Computed values

PBE0-D3(BJ)//ωB97X-D3(BJ) gives gaseous CoOF2 (name: difluorooxocobalt) (remark: not checked against measurements) a vertical electron affinity of 3.23 eV, an electron affinity (adiabatic) of 4.20 eV and a VDE (anion) of 4.59 eV.
ωB97M-V//ωB97X-D3(BJ) predicts that gaseous AlH2Br (name: bromodihydridoaluminium) (remark: not checked against measurements) has a vertical electron affinity of 0.10 eV, an electron affinity (adiabatic) of 0.60 eV and a VDE (anion) of 1.49 eV.
r²SCAN-D4//ωB97X-D3(BJ) predicts that gaseous TaI5 (name: tantalum pentaiodide) (remark: not checked against measurements; probably a little low, as the bonds to iodine come out too short) has a vertical electron affinity of 2.59 eV and a VDE (anion) of 2.78 eV.
ωB97M-V//ωB97X-D3(BJ) gives gaseous IrI(CO)3 (name: tricarbonyliodoiridium) (remark: not checked against measurements; probably a little low, as the bonds to iodine come out too short) a vertical electron affinity of 1.40 eV and a VDE (anion) of 2.28 eV.
B2GP-PLYP-D3(BJ)//ωB97X-D3(BJ) predicts that gaseous FeCl2(CO) (name: carbonyldichloroiron) (remark: not checked against measurements; spin-contaminated; an electronic state is unsure) has a vertical electron affinity of 1.01 eV.
ωB97M-V//ωB97X-D3(BJ) predicts that gaseous Cr(OH)2 (name: dihydroxochromium) (remark: not checked against measurements; spin-contaminated) has a vertical electron affinity of 0.49 eV.
B2GP-PLYP-D3(BJ)//ωB97X-D3(BJ) gives gaseous PhCHO (name: benzaldehyde) (remark: not checked against measurements) a vertical electron affinity of -0.01 eV and a VDE (anion) of 0.43 eV.
CCSD(T)//ωB97X-D3(BJ) predicts that gaseous TiF(NH3) (name: amminefluorotitanium) (remark: not checked against measurements; a ground state's spin is unsure; spin-contaminated) has a vertical electron affinity of 0.62 eV and an electron affinity (adiabatic) of 0.68 eV.